DFT results

Within DFT-PBEsol, a neutral Si monovacancy (VSi) in niobium disilicide (P3<sub>2</sub>12, trigonal) (27-atom simulation cell) (remark: doubtful: the average over energy may be far from the value at the Fermi level itself, and can even change the other way) is found to have a DOS within ~0.4 eV of E<sub>F</sub> of 0.356 states/eV per atom.
A neutral Ti vacancy in TiMoN (P3m1) (27-atom cell) was studied in DFT-PBEsol, where its DOS within ~0.4 eV of E<sub>F</sub> equals 0.520 states/eV per atom.
Within PBE+rVV10L, a two-dimensional structure of Se<sub>6</sub>Sn<sub>2</sub>Ta is found to have a DOS within ~0.4 eV of E<sub>F</sub> of 0.253 states/eV per atom.
carborundum (Pm, monoclinic) was studied in DFT-PBE, where its DOS within ~0.4 eV of E<sub>F</sub> equals 0.130 states/eV per atom.
Within rev-vdW-DF2, the neutral S self-interstitial (S<sub>i</sub>) in Nb<sub>3</sub>S<sub>4</sub>Se<sub>4</sub>Ta (P3m1, trigonal) (36-atom simulation cell) is found to have a DOS within ~0.4 eV of E<sub>F</sub> of 0.592 states/eV per atom.
Within DFT-PBE, substitutional Bi on the Sn site (BiSn) in GeSi<sub>2</sub>Sn (R3m, rhombohedral) (1/7 substitution) is found to have a DOS within ~0.4 eV of E<sub>F</sub> of 0.185 states/eV per atom.
Within DFT-r2SCAN, substitutional Sb on the Ge site (SbGe) in GeSiSn<sub>2</sub> (R3m, rhombohedral) (14.3% Sb-doped) is found to have a DOS within ~0.4 eV of E<sub>F</sub> of 0.195 states/eV per atom.
The neutral Sn self-interstitial (Sn<sub>i</sub>) in Si<sub>3</sub>Sn (C2, monoclinic) (32-atom simulation cell) was studied in DFT-PBE, where its DOS within ~0.4 eV of E<sub>F</sub> equals 0.255 states/eV per atom.
Within DFT-PBE, substitutional Zr on the Ta site (ZrTa) (site 2 of 3) in N<sub>4</sub>NbTa<sub>3</sub> (Pmm2, orthorhombic) (1/12 substitution) (remark: doubtful) is found to have a DOS within ~0.4 eV of E<sub>F</sub> of 0.163 states/eV per atom.
Within r2SCAN+rVV10, the (11-20) surface of breithauptite (nickel monoantimonide) (P6<sub>3</sub>/mmc, hexagonal) (film thickness 5.9 Å) is found to have a DOS within ~0.4 eV of E<sub>F</sub> of 0.624 states/eV per atom.
A neutral Sr monovacancy (VSr) in PtSiSr (P2<sub>1</sub>3, cubic) (24-atom simulation cell) was studied in WC, where its DOS within ~0.4 eV of E<sub>F</sub> equals 0.349 states/eV per atom.
Al<sub>5</sub>Mo (P-1, triclinic) was studied in DFT-PBE, where its DOS within ~0.4 eV of E<sub>F</sub> equals 0.251 states/eV per atom.
Within DFT-PBE, tungsten mononitride(10-10) (P6<sub>3</sub>/mmc, hexagonal) (film thickness 9.8 Å) is found to have a DOS within ~0.4 eV of E<sub>F</sub> of 0.465 states/eV per atom.
A neutral Hf monovacancy (VHf) (next to 3 Se and 3 Te) in HfSe<sub>3</sub>TaTe (Pm, monoclinic) (24-atom simulation cell) was studied in r2SCAN+D3(BJ)-ATM, where its DOS within ~0.4 eV of E<sub>F</sub> equals 0.351 states/eV per atom.
Within LAK, substitutional Zn on the Ag site (ZnAg) (site 4 of 5) in Ag<sub>5</sub>Li<sub>3</sub> (P3m1, trigonal) (20% Zn-doped) is found to have a DOS within ~0.4 eV of E<sub>F</sub> of 0.316 states/eV per atom.
Ti3Sb (Pm-3n) was studied in DFT-r2SCAN (remark: doubtful: the average over energy may be far from the value at the Fermi level itself, and can even change the other way), where its DOS within ~0.4 eV of E<sub>F</sub> equals 1.379 states/eV per atom.
Within DFT-PBEsol, AgCu (P4/nmm, tetragonal) is found to have a DOS within ~0.4 eV of E<sub>F</sub> of 0.280 states/eV per atom.
Mo<sub>2</sub>Se<sub>12</sub>Ti<sub>3</sub>W (P-62m, hexagonal) was studied in LDA+SOC (remark: doubtful: the average over energy may be far from the value at the Fermi level itself, and can even change the other way), where its DOS within ~0.4 eV of E<sub>F</sub> equals 0.337 states/eV per atom.
Substitutional Zn on the Mn site (ZnMn) in manganese monotelluride (P-3m1, trigonal) (-3% biaxial strain in the (0001) plane, 1/18 doping) was studied in DFT-PBEsol, where its DOS within ~0.4 eV of E<sub>F</sub> equals 0.210 states/eV per atom, its spin polarization near the Fermi level equals 1.81 %, its total magnetization of the cell equals 4.929 μ_B and its maximum spin magnetic moment on a single atom equals 4.088 μ_B.
AlNiZr (P-62m, hexagonal) was studied in vdW-DF-cx, where its DOS within ~0.4 eV of E<sub>F</sub> equals 0.585 states/eV per atom.
Cd<sub>3</sub>S<sub>4</sub>Sn (Cmmm, orthorhombic) was studied in DFT-PBEsol (remark: doubtful: the average over energy may be far from the value at the Fermi level itself, and can even change the other way), where its DOS within ~0.4 eV of E<sub>F</sub> equals 0.123 states/eV per atom.
Within DFT-r2SCAN, CoH<sub>2</sub>Ni (P4/mmm, tetragonal) is found to have a DOS within ~0.4 eV of E<sub>F</sub> of 0.556 states/eV per atom, a spin polarization near the Fermi level of -58.43 % and a maximum spin magnetic moment on a single atom of 1.451 μ_B.
Within DFT-PBEsol, As substituting for Si (site 1 of 5) in W3GeSi5 (Cm) (1 in 15) is found to have a DOS within ~0.4 eV of E<sub>F</sub> of 0.182 states/eV per atom.
A neutral Sc monovacancy (VSc) (site 3 of 3) in N<sub>4</sub>PSc<sub>5</sub> (R-3m, rhombohedral) (30-atom simulation cell) was studied in DFT-r2SCAN, where its DOS within ~0.4 eV of E<sub>F</sub> equals 0.100 states/eV per atom.
Within PBE+D3(BJ), Sn2Pt2S2SbSe5 (Cm) (close pair) is found to have a DOS within ~0.4 eV of E<sub>F</sub> of 0.357 states/eV per atom and a defect–defect interaction energy (negative if attractive) of -0.025 eV.
NbSi<sub>4</sub>Ti<sub>3</sub> (Pmmm, orthorhombic) (at a (001) biaxial strain of +1%, indices referred to the ordered structure's axes) was studied in r2SCAN+rVV10, where its DOS within ~0.4 eV of E<sub>F</sub> equals 0.551 states/eV per atom.
La<sub>2</sub>Sb (I4/mmm, tetragonal) (at a (001) biaxial strain of +1.6%) was studied in DFT-PBEsol, where its DOS within ~0.4 eV of E<sub>F</sub> equals 1.196 states/eV per atom.
BrNNa<sub>2</sub> (P-6m2, hexagonal) was studied in DFT-PBEsol, where its DOS within ~0.4 eV of E<sub>F</sub> equals 0.320 states/eV per atom.
Within DFT-r2SCAN, substitutional I on the S site (IS) (site 1 of 3) in S<sub>3</sub>TeZr<sub>2</sub> (P3m1, trigonal) (ε<sub>biaxial</sub> = +3%, strain plane (0001) in the ordered-cell basis, doping level 1/12) (remark: doubtful: the average over energy may be far from the value at the Fermi level itself, and can even change the other way) is found to have a DOS within ~0.4 eV of E<sub>F</sub> of 0.360 states/eV per atom.
Within DFT-PBE, AlCMoTi (P-6m2, hexagonal) is found to have a DOS within ~0.4 eV of E<sub>F</sub> of 0.478 states/eV per atom.
Within DFT-PBE, IrRhO4 (Cmmm) is found to have a DOS within ~0.4 eV of E<sub>F</sub> of 0.518 states/eV per atom, an isotropic shear modulus μ (Hill approximation) of 99.82 GPa, a Hill-averaged Young's modulus of 264.2 GPa, a maximum zone-centre vibrational frequency of the computational cell of 718.4 cm⁻¹, a direction-averaged Drude plasma frequency of 3.309 eV and an orientationally averaged ρλ figure of merit of 13.47 10⁻¹⁶ Ω m².
FeNi<sub>5</sub>Pt<sub>2</sub> (P4/mmm, tetragonal) was studied in DFT (LDA), where its DOS within ~0.4 eV of E<sub>F</sub> equals 1.338 states/eV per atom, its spin polarization near the Fermi level equals -34.23 % and its maximum spin magnetic moment on a single atom equals 2.743 μ_B.